First-principles data

Calculations on the (101̄0) facet of Sc₃ZnAl₃Ge₂ (space group P6̄2m) (Sc termination above Ge) with r²SCAN yield a displacement of surface scandium atoms away from the middle of the slab of -0.12 angstrom.
With r²SCAN, we obtain for the (010) facet of BaGa₂O₃S (space group Imm2) (Ba₂S₂ termination above 2 O and, on the other side, 2 O termination above 2 Ga) a mean E_surf of 0.72 J m⁻², a position of filled surface states above the valence band edge of 0.70 eV and a mean tensile surface stress averaged over in-plane directions of 0.2 N/m.
Calculations on substitutional Mg on the La site in alpha-LaB₃O₆ with r2SCAN with HSE06 band edges (remark: further charges may be stable) yield an unpaired-spin count for q = 0 of 1 and an unpaired-spin count for q = -1 of 0.00.
Calculations on H in an interstitial position next to substitutional Zn on the Ga site in ZB GaAs with HSE06 yield a net spin moment at charge 0 of 0 Bohr magnetons.
Calculations on substitutional Y on the Al site next to substitutional Hf on the Al site in wurtzite AlN with HSE06 yield a complex binding energy (positive means attraction) for Hf_{Al}• + Y_{Al}× -> (Hf_{Al}–Y_{Al})• of 0.00 eV, a complex binding energy (positive means attraction) for Hf_{Al}× + Y_{Al}× -> (Hf_{Al}–Y_{Al})× of 0.41 eV and a complex binding energy (positive means attraction) for Hf_{Al}′ + Y_{Al}× -> (Hf_{Al}–Y_{Al})′ of 0.69 eV.
Calculations on the (210) facet of KPO₂F₂ (space group Pnma) (F termination above OF) with r²SCAN yield a surface energy per unit area of 0.1 J m⁻².
Calculations on S migration by the interstitial mechanism in ZrSiO4 (space group I41/amd) (zircon-type, charge -2) with r²SCAN (remark: In r2SCAN a form with the displaced host atom further from the guest, or the host further rearranged, lies up to 0.7 eV below the lowest compact form) yield a migration barrier along [0 0 1] of 0.31 eV and an upper bound on the 3D migration barrier of 0.44 eV.
With HSE06, we obtain for the (010) facet of CaSeO₄ (space group Cmce) (O termination above CaSeO₂, from the bulk band edges) an electron affinity χ of 3.3 eV.
With r2SCAN+rVV10 with HSE06 band edges, we obtain for a vacancy on the As sublattice in MgBeSn₂As₄ (space group I4̄) an unpaired-spin count for q = +1 of 0.00, an unpaired-spin count for q = 0 of 1 and an unpaired-spin count for q = -1 of 0.00.
Calculations on a Te-on-Mg antisite defect in MgTe₂O₅ (space group Pbcn) with r2SCAN with HSE06 band edges yield a transition level ε(-/2-) measured from the VBM of 1.78 eV and a transition level ε(-/2-) measured down from the CBM of 1.59 eV.
Calculations on the (010) surface of LaGe (space group Cmcm) (ending in La over 2 Ge) with r²SCAN yield a surface energy per unit area of 0.9 J m⁻².
With r2SCAN with HSE06 band edges, we obtain for interstitial S in KSnPS4 (space group P21/c) (in the growth that favours it most) (remark: further charges may be stable) a formation energy (charge 0, Fermi level at VBM) of 0.68 eV and a formation energy (charge -2, Fermi level at VBM) of 4.38 eV.
With r²SCAN, we obtain for CaAu₃Ga (space group Pa3̄) a nearest-neighbour Au–Ga distance of 2.58 angstrom and a nearest-neighbour Ca–Au distance of 3.12 angstrom.
Calculations on the (112̄0) facet of Sc₆FeAs₂ (space group P6̄2m) (Sc termination above 2 Sc) with r²SCAN yield a work function of 3.2 eV.
Calculations on the (110) surface of Fe5Ni3 (space group Cmmm) (ending in half a plane of FeNi over Fe) with r²SCAN yield a m_loc of the uppermost Ni sites of 0.89 Bohr magnetons and a m_loc of the uppermost Fe sites of 3.09 Bohr magnetons.
With HSE06, we obtain for Ge on In's site in RuIn3 (space group P42/mnm) (site 4c at 0 0.5 0) a transition level ε(+/0) measured from the VBM of 0.56 eV and a transition level ε(+/0) measured down from the CBM of 0.00 eV.
With r²SCAN, we obtain for a neutral Co vacancy in Co (space group P4132) (site 8c at 0.06 0.06 0.06, Co-rich) an unrelaxed formation energy E_f of 1.75 eV and a Δμ_tot of -0.9 Bohr magnetons.
With r2SCAN+rVV10, we obtain for the (100) surface of Ba2ZnS3 (space group Pnma) (ending in Zn over S) a surface energy per unit area of 0.8 J m⁻².
Calculations on substitutional Tb on the Na site in KNa₂P₃O₉ (space group P1̄) (Wyckoff 2i, at 0.23 0.93 0.83 in direct coordinates) with HSE06 (remark: further charges may be stable; 4f levels left out) yield a transition level ε(2+/+) measured from the VBM of 5.24 eV and a transition level ε(2+/+) measured down from the CBM of 1.92 eV.
With PBE0, we obtain for Y on Ge's site next to a vacancy of O in α-quartz GeO2 (space group P3121) (remark: the host may rearrange around Y_Ge–v_O(-1); Y_Ge can rearrange into a lower defect) a complex binding energy (positive means attraction) for Y_{Ge}′ + V_{O}× -> (Y_{Ge}–V_{O})′ of 0.36 eV.
With r2SCAN+rVV10, we obtain for the (100) facet of K₂AuBi (space group Cmcm) (K termination above AuBi) an E_CBM − ESS (lowest unoccupied surface state) of 0.23 eV and a mean of the two principal surface stresses (tension positive) of 0.4 N/m.
Calculations on a self-trapped electron polaron in SrSn(PO₄)₂ (space group C2/c) with r²SCAN yield a trapping energy of 1.01 eV, a level position below the CBM of 2.79 eV, a distortion energy E_dist of 1.78 eV and a migration barrier of 0.61 eV.
With r²SCAN, we obtain for Be on In's site next to Si on In's site in zinc-blende InP (space group F-43m) a complex binding energy (positive means attraction) for Be_{In}′ + Si_{In}• -> (Be_{In}–Si_{In})× of 0.20 eV.
With r²SCAN, we obtain for a dilute Al solute in Nb3GaC (space group Cmcm) (remark: it replaces Ga) a ΔH_sol at saturation of 0.05 eV and a ΔV of 0.6 Å³ per solute atom.